Computed values

Task: estimate the transition-state theory on HSE06-D3(BJ)//r2SCAN+rVV10 result for the reaction Ru(tmm)(CO)3 → Ru(tmm)(CO)2* + CO (Ru(tmm)(CO)3 = tricarbonyl(trimethylenemethane)ruthenium) at a full inhibitor layer of bis(dimethylamino)dimethylsilane (bound by SiMe2(NMe2)2 + H* → SiC4H12N* + C2H7N; 3.1 per nm²) on amorphous Ta<sub>2</sub>O<sub>5</sub> surface bearing 4.7 OH groups per nm² (1.27 nm² cell, gas at 10 Pa) (remark: not checked against measurements; from a constrained structure, not a true saddle; one patch of a glass that a learned potential made; the final products' energy is unknown; the slab has a lower form; with estimated vibrations).
Answer: log10 of the net rate per site in s⁻¹, ignoring competing reactions (150 °C) -50.3, log10 of the net rate per site in s⁻¹, ignoring competing reactions (250 °C) -40.9 and log10 of the net rate per site in s⁻¹, ignoring competing reactions (350 °C) -34.4

Task: estimate the PBE0-D3(BJ)//ωB97X-D3(BJ) result for the process e⁻ + AlCl2(OH2) → AlCl(OH2)⁻ + Cl (DEA, gas phase, product anion as loosely associated fragments) (remark: not checked against measurements).
Answer: thermochemical threshold energy at 0 K 3.23 eV

Task: estimate the optB88-vdW//rev-vdW-DF2 result for the reaction SiF* → F* + Si* on Si-terminated C54-TiSi2(111) precovered with 8.8 Si per nm² (1.36 nm² cell) (remark: not checked against measurements).
Answer: reaction energy (each species adsorbed separately) 0.13 eV

Q: What does r2SCAN+rVV10//rev-vdW-DF2 give for the Langmuir–Hinshelwood step Rh(CH<sub>2</sub>CHCH<sub>2</sub>)(CO)<sub>2</sub>* + H* → Rh(CO)<sub>2</sub>* + CH<sub>3</sub>CHCH<sub>2</sub>* on the Si termination of RhSi(011) (structure type MnP, lattice constants b < a < c) (remark: this method puts whole depositions too far uphill)?
A: The reaction energy (each species adsorbed separately) is -0.39 eV.